compound  space group  theory  remark  result
Ba7La  Fm-3m  r²SCAN  -  mean Bader charge (Ba) 0.23 e; mean Bader charge (La) -1.50 e
Ti6ON  P-31c  r²SCAN  -  shear modulus 76.0 GPa; Young's modulus 198 GPa; Poisson ratio 0.30; density 4.82 g/cm³; hydrostatic bulk modulus 166 GPa; universal anisotropy index 0.33
lithium hexafluorotantalate  Fm-3m  r2SCAN shifted to the HSE06 gap  -  refractive index at long wavelengths 1.44; electronic permittivity 2.09; refractive index at 589 nm 1.45; Abbe number 67; onset of direct absorption at 1 per μm 8.53 eV; calculated onset above band gap 0.05 eV
Ac3Ga6O14  P321  r²SCAN  -  plasma frequency 0.65 eV; rms Fermi velocity 0.64 ×10⁵ m/s; resistivity times mean free path 81.3 ×10⁻¹⁶ Ω m²; lowest plasma frequency 0.58 eV; highest plasma frequency 0.77 eV; resistivity times mean free path along best axis 61.9 ×10⁻¹⁶ Ω m²
Cu2Te2O5Br2  P-4  r2SCAN+U  -  field gradient Vzz (Cu) -12.5 ×10²¹ V/m²; field gradient's asymmetry (Cu) 0.26; quadrupole coupling size (Cu) 66.8 MHz; highest NQR line (Cu) 33.8 MHz; field gradient Vzz (Te) -45.9 ×10²¹ V/m²; field gradient's asymmetry (Te) 0.47
Co7Ga3  C2/m  r²SCAN  metallic, and in good metals electrons carry most of the heat  bulk over shear modulus 2.06; longitudinal sound speed 5.82 km/s; transverse sound speed 3.16 km/s; mean sound speed 3.52 km/s; Debye temperature 464 K; minimum lattice thermal conductivity 1.3 W/(m K)
CaY2Ag  P4mm  r²SCAN  -  energy of formation -0.11 eV/atom
Cs2NaLi3Sb2  Pm  r2SCAN+rVV10  -  mean Bader basin volume (Cs) 46.0 Å³; mean Bader basin volume (Na) 11.4 Å³; mean Bader basin volume (Li) 4.6 Å³; mean Bader basin volume (Sb) 73.0 Å³
CoAuSb2  P-3m1  r²SCAN  -  width of hyperbolic range 0.00 eV; mean interband ε2 from 800 to 2500 nm 31
ScRuPdZn  Pmmm  r²SCAN  -  mean interband ε2 from 800 to 2500 nm 22
Sc4NSe2S  P2/m  r²SCAN  -  elastic constant (C46) 15.6 GPa
MnFe2I8  C2/m  r2SCAN+U+rVV10  -  largest spin moment within a sphere 4.58 μB